Calculated properties

## wurtzite GaN (P63mc), vacancy of Ga next to interstitial F, net spin 0 μB at charge -2 and 1 μB at charge -3
hybrid DFT (HSE06) results
remark: a lower electronic state was found; one charge is never the lowest (negative U); from an extrapolated curve; such values missed their lab check
structural relaxation energy of the q = -3 state from the atomic positions of the q = -2 state: 3.91 eV

## reaction Al(CH$_{3}$)$_{3}$* → Al(CH$_{3}$)$_{2}$* + CH$_{3}$* on the Al/Sc termination of Al$_{3}$Sc(111) precovered by Cl at 8.6 per nm², lateral cell area: 1.16 nm²
r2SCAN+rVV10//rev-vdW-DF2 results
remark: this method puts whole depositions too far uphill; the layer rearranges into a higher form than its reference, and a lower one may exist
energy of reaction with all species adsorbed separately: -0.56 eV

## Sc-substituted m-phase Hf$_{0.75}$Zr$_{0.25}$O$_{2}$ (P21/c) with a Sc cation fraction of 6.25% and a compensating O-vacancy fraction of 1.56%, fully relaxed Hf$_{23}$Zr$_{7}$Sc$_{2}$O$_{63}$ supercell, one special quasi-random structure
DFT-LDA results
remark: not checked against measurements
E − E_Pca2_1: -46.1 meV per formula unit

## amorphous oxide with a metal composition of In:Ga:Zn = 5:1:6, O atom (bonded to 4 Zn; 3.54 Å from the defect) at an O vacancy (charge +2; the missing O was bonded to 1 In and 2 Zn; nearest metals In at 2.2 Å, Zn at 2.7 Å, Zn at 2.8 Å, Zn at 2.8 Å and Zn at 3.0 Å)
DFT (r2SCAN) results
remark: not checked against measurements; a learned potential made the glass; includes a lasting rearrangement of the glass; without the cell's charged background, about 0.2 eV higher per unit of positive charge; with the core hole its sign may differ
initial-state ΔBE(O 1s) vs. the O mean in the defect-free film: 0.05 eV
O 1s binding energy shift in the initial-state approximation, relative to the same atom without the defect: -0.02 eV